Computed values

crystal  system  method  remark  result
amorphous SiO2 containing one OH for every six silicon atoms (simulated as Si36O75H6)  reaction Si-OH + H2S → Si-SH + H2O of one molecule with one Si-OH bond, reaction at Si in 4-fold O coordination, cleaving a representative 1.61 Å bond to O that links 1 H and 1 Si at an angle of 120°  r2SCAN+rVV10  barely checked against measurements; the glass is a bond-switching model; probably about 0.2 eV too low, to judge by coupled cluster on molecules  energy of the activated complex relative to the free gas and the bare glass 1.53 eV; barrier height from the molecule's lowest-energy configuration adjacent to the bond 2.03 eV
amorphous phase of MgSiO3  reaction Si-O + HBr → Si-Br + H-O of one molecule with one Si-O bond, attack on Si with 4 O ligands, at one bond of length 1.64 Å selected for a low TS, leaving O attached to 2 Si and 1 Mg at 124° and 130° relative to the bond  r2SCAN on r2SCAN+rVV10 geometries  barely checked against measurements; a learned potential made the glass; other bonds change too; probably about 0.2 eV too low, to judge by coupled cluster on molecules; the search is unsure in glasses with a metal  energy of the activated complex relative to the free gas and the bare glass 2.31 eV
amorphous phase of GeSe  reaction Ge-Se + NH3 → Ge-NH2 + H-Se of one molecule with one Ge-Se bond, mean value for 3 representative bonds  rev-vdW-DF2 on r2SCAN+rVV10 geometries  barely checked against measurements; a learned potential made the glass; probably about 0.2 eV too low, to judge by coupled cluster on molecules; many such bonds gave no path; at some sites the attacked bond doesn't fully break; a higher saddle may lie on the way; at some sites a higher saddle may lie on the way  energy of the activated complex relative to the free gas and the bare glass 1.60 eV
amorphous hydrogenated silicon-rich nitride (SiN:H) with 13 atomic percent hydrogen (simulation cell Si52N56H16)  reaction Si-Si + NH3 → Si-NH2 + H-Si of one molecule with one Si-Si bond, mean value for 3 representative bonds  r2SCAN on r2SCAN+rVV10 geometries  barely checked against measurements; the glass is a bond-switching model; probably about 0.2 eV too low, to judge by coupled cluster on molecules; many such bonds gave no path; at some sites a higher saddle may lie on the way  energy of the activated complex relative to the free gas and the bare glass 2.77 eV
amorphous Hf2Si2O5N2  reaction Hf-N + H2 → Hf-H + H-N of one molecule with one Hf-N bond, at one 2.22 Å bond picked as typical, with the attacked Hf bonded to 3 O and 4 N, and the leaving N to 4 Hf at angles of 94°, 112° and 113° to the bond  PBE0-D3(BJ) on r2SCAN+rVV10 geometries  barely checked against measurements; a learned potential made the glass; other bonds change too; probably about 0.2 eV too low, to judge by coupled cluster on molecules; the search is unsure in glasses with a metal; the attacked bond doesn't fully break; includes a lasting rearrangement of the glass  energy of the activated complex relative to the free gas and the bare glass 1.44 eV
amorphous SiOCN with 11 at.% H (Si40O40N18C10H14 model)  reaction Si-C + H2S → Si-SH + H-C of one molecule with one Si-C bond, typical Si–C bond (1.88 Å), Si coordinated by 2 O + 1 N + 1 C, leaving C coordinated by 4 Si, angles to the bond 105°, 111° and 122°  r2SCAN on r2SCAN+rVV10 geometries  barely checked against measurements; the glass is a bond-switching model; probably about 0.2 eV too low, to judge by coupled cluster on molecules  energy of the activated complex relative to the free gas and the bare glass 2.75 eV; barrier height from the molecule's lowest-energy configuration adjacent to the bond 2.85 eV
amorphous Ta3N5  reaction Ta-N + HBr → Ta-Br + H-N of one molecule with one Ta-N bond, at one 2.12 Å bond picked as typical, with the attacked Ta bonded to 6 N, and the leaving N to 4 Ta at angles of 88°, 99° and 171° to the bond  r2SCAN+rVV10  barely checked against measurements; a learned potential made the glass; other bonds change too; probably about 0.2 eV too low, to judge by coupled cluster on molecules; the search is unsure in glasses with a metal; leaves out any barrier to the bond's final parting  energy of the activated complex relative to the free gas and the bare glass 4.15 eV; barrier height from the molecule's lowest-energy configuration adjacent to the bond 0.27 eV
hydrogenated amorphous silicon carbide (SiC:H) with 42% H (modelled as Si40C44H60)  reaction Si-CH3 + HBr → Si-Br + CH4 of one molecule with one Si-CH3 bond, at one 1.89 Å bond picked for a low product, with the attacked Si bonded to 4 C, and the leaving C to 3 H and 1 Si at angles of 104°, 109° and 122° to the bond  rev-vdW-DF2 on r2SCAN+rVV10 geometries  barely checked against measurements; the glass is a bond-switching model; probably about 0.2 eV too low, to judge by coupled cluster on molecules; the highest of 2 saddles; a higher saddle may lie on the way  energy of the activated complex relative to the free gas and the bare glass 1.61 eV; barrier height from the molecule's lowest-energy configuration adjacent to the bond 1.88 eV
normal-density SiO2 continuous random network generated by bond switching  reaction Si-O + H2 → Si-H + H-O of one molecule with one Si-O bond, site selected as typical, Si–O distance 1.6 Å, first shell of 4 O for the attacked Si and 2 Si for the leaving O, Si–O–Si = 147°  r2SCAN+rVV10  barely checked against measurements; the glass is a bond-switching model; probably about 0.2 eV too low, to judge by coupled cluster on molecules  energy of the activated complex relative to the free gas and the bare glass 2.88 eV; barrier height from the molecule's lowest-energy configuration adjacent to the bond 2.99 eV
a-Si:H (10% H, H12Si108 cell)  reaction Si-H + NH3 → Si-NH2 + H2 of one molecule with one Si-H bond, at one representative 1.5 Å bond, attacked Si with bond lengths Si–H 1.50 Å and Si–Si 2.30, 2.32 and 2.32 Å, leaving H bonded to 1 Si  rev-vdW-DF2 on r2SCAN+rVV10 geometries  barely checked against measurements; a learned potential made the glass; some cells of the glass have a lower form; probably about 0.2 eV too low, to judge by coupled cluster on molecules; the highest of 2 saddles  energy of the activated complex relative to the free gas and the bare glass 0.97 eV
SiOₓ (amorphous, x = 1.5, cell formula Si44O66)  reaction Si-O + NH3 → Si-NH2 + H-O of one molecule with one Si-O bond, single site selected for low ETS, d(Si–O) = 1.64 Å, θ(Si–O–Si) = 141°, attacked Si bonded to 3 O + 1 Si, leaving O to 2 Si  r2SCAN on r2SCAN+rVV10 geometries  barely checked against measurements; the glass is a bond-switching model; probably about 0.2 eV too low, to judge by coupled cluster on molecules  energy of the activated complex relative to the free gas and the bare glass 0.79 eV; barrier height from the molecule's lowest-energy configuration adjacent to the bond 1.04 eV
Si0.5Ge0.5(100)-(2×1), with one Cl on each dimer atom  etch step (*Ge)SiCl3 + Cl(g) → *Ge• + SiCl4(g) (Cl• breaking the last Si-Ge back bond, from the Si side; once the site has reacted with 2 Cl2), at a site where one Si atom starts bonded to Cl at 2.07, Cl at 2.07, Cl at 2.09, Cl at 2.68, Ge at 2.55 Å, 1.22 nm² cell  HSE06-D3(BJ)//r2SCAN+rVV10 with a ωB97M-V cluster correction  r2SCAN+rVV10 missed its lab check on barriers; includes the strain of a crowded layer; one random arrangement of the alloy; semilocal DFT tends to lower or remove radicals' barriers; without the halogen atom's spin-orbit coupling  apparent activation barrier relative to the separated reactants 0.43 eV
amorphous SiBCN with 8 at.% H (Si28B24N54C8H10 model)  reaction B-C + CH3OH → B-OCH3 + H-C of one molecule with one B-C bond, one 1.53 Å B-C bond singled out for a low TS, attacked B center bearing 2 N and 1 C, outgoing C attached to 2 B and 2 Si with its other bonds 86°, 113° and 129° from the one that breaks  r2SCAN+rVV10  barely checked against measurements; the glass is a bond-switching model; this glass's gap and easiest reactions may be those of defects; probably about 0.2 eV too low, to judge by coupled cluster on molecules  energy of the activated complex relative to the free gas and the bare glass 1.01 eV; barrier height from the molecule's lowest-energy configuration adjacent to the bond 1.49 eV
amorphous phase of Al2SiO5  reaction Si-O + HCl → Si-Cl + H-O of one molecule with one Si-O bond, at one 1.57 Å bond between the attacked Si (bonded to 4 O) and the leaving O (bonded to 1 Si and 1 Al, bond angle 134°), selected for its low transition state  PBE0-D3(BJ) on r2SCAN+rVV10 geometries  barely checked against measurements; a learned potential made the glass; probably about 0.2 eV too low, to judge by coupled cluster on molecules; the search is unsure in glasses with a metal; the attacked bond doesn't fully break; includes a lasting rearrangement of the glass  energy of the activated complex relative to the free gas and the bare glass 0.88 eV
a-Si3N4 surface at coverages of 4.3 nm⁻² for NH2 and 4.3 nm⁻² for NH  etch step (*N)2(*NH)Si(NH2) + HF(g) + HF(g) → (*N)2SiF(NH2)···*NH2 + HF(g) (HF adding across the Si-N back bond (to *NH), with a second HF as the proton's relay), reactive Si, pre-reaction Si–N bond lengths 1.71, 1.71, 1.81, 1.85 Å, 1.16 nm² supercell  RPBE//r2SCAN+rVV10  r2SCAN+rVV10 missed its lab check on barriers; a higher saddle may lie on the way; its edge-sharing tetrahedra may be unusually reactive; one patch of a glass that a learned potential made; one site of one small amorphous model; other bonds change too; the saddle covers only a later part of the step; the surface is metastable, as it has a lower form  transition state energy ETS referenced to the free reactants 0.02 eV
porous organosilica glass (SiCOH) with Me/Si = 2/3 (simulation cell: Si27C18O45H54)  reaction Si-CH3 + HBr → Si-Br + CH4 of one molecule with one Si-CH3 bond, single typical site: bond length 1.84 Å, Si under attack with 3 O and 1 C neighbors, departing C with 3 H and 1 Si neighbors and angles to the bond of 110°, 111° and 111°  r2SCAN on r2SCAN+rVV10 geometries  barely checked against measurements; the glass is a bond-switching model; probably about 0.2 eV too low, to judge by coupled cluster on molecules  energy of the activated complex relative to the free gas and the bare glass 1.67 eV; barrier height from the molecule's lowest-energy configuration adjacent to the bond 1.89 eV